[DD-RSH-CAM] InAl₃P₄ [P4̄3m], Pb on the In site (PbIn), an ordered alloy: Pb–P nearest-neighbour bond length for charge -1 = 2.73 Å, Pb off-site displacement, q = -1 = 0.03 Å